hcp Cd (P63/mmc), (10-13)-oriented surface
functional: r2SCAN+rVV10
specific surface energy: 0.7 J/m2
observed: Cd (phase not stated): mean surface energy = 0.67 J/m² (573 K)

In2Mg2O5 (Pbam), (010)-oriented surface
functional: r²SCAN
specific surface energy: 1.6 J/m2

S14Se12Ti13 (P-3m1), (0001)-oriented surface
functional: LDA
specific surface energy: 0.2 J/m2

BeS (Pc), (012)-oriented surface
functional: r²SCAN
specific surface energy: 0.6 J/m2

KNdTe2 (R-3m), (10-17)-oriented surface
functional: r²SCAN
specific surface energy: 0.3 J/m2

CuReO4 (Pnma), (100) surface
functional: r2SCAN+U+rVV10
specific surface energy: 0.5 J/m2

BiNa6S2 (P-3m1), (11-20)-oriented surface
functional: r2SCAN+rVV10
specific surface energy: 0.4 J/m2

CaCs2I6Sr (P21/c), (001)-oriented surface
functional: r²SCAN
specific surface energy: 0.2 J/m2

HgMoTi2 (Fm-3m), (331)-oriented surface
functional: r2SCAN+rVV10
specific surface energy: 2.3 J/m2

CoCu11O16RbSr3 (C2/m), (010)-oriented surface
functional: r²SCAN
specific surface energy: 1.1 J/m2

LaO4V (I41/a), (001)-oriented surface
functional: r2SCAN+rVV10
specific surface energy: 0.9 J/m2

Ag16Ge7Mg8PbSe32 (P-4), (201)-oriented surface
functional: r²SCAN
remark: may be polar
specific surface energy: 0.4 J/m2

FeCo2BeSi2 (Cmmm), (151) surface
functional: r²SCAN
specific surface energy: 2.2 J/m2

Al7GaLa7O24Tl (R3), (10-11)-oriented surface
functional: r²SCAN
remark: may be polar
specific surface energy: 1.6 J/m2

AsIn3Te3 (Cm), (20-1)-oriented surface
functional: r²SCAN
specific surface energy: 0.4 J/m2

CrO4Rb2 (Pnma), (102)-oriented surface, ISPIN = 1
functional: r2SCAN+U
specific surface energy: 0.3 J/m2

PbSiC2 (I-42d), (100) surface
functional: r²SCAN
remark: may be polar
specific surface energy: 1.8 J/m2

BiLaSe3 (P21/m), (001)-oriented surface
functional: r2SCAN+D4
specific surface energy: 0.4 J/m2

BeCa7Sb16Zn16 (P3m1), (10-12)-oriented surface
functional: r²SCAN
specific surface energy: 0.4 J/m2

Nb4S4Ta (I4/m), (120)-oriented surface
functional: GGA-PBEsol
specific surface energy: 1.2 J/m2

K2Cd3Te4 (P-3m1), (10-10) surface
functional: r2SCAN+rVV10
specific surface energy: 0.3 J/m2

chalcopyrite InLiTe2, (101)-oriented surface
functional: r2SCAN+rVV10
specific surface energy: 0.5 J/m2

Ru2Ir3B3 (P-6m2), (20-21) surface
functional: r²SCAN
specific surface energy: 2.5 J/m2

CrSiZr (P4/nmm), (111)-oriented surface
functional: r²SCAN
specific surface energy: 1.9 J/m2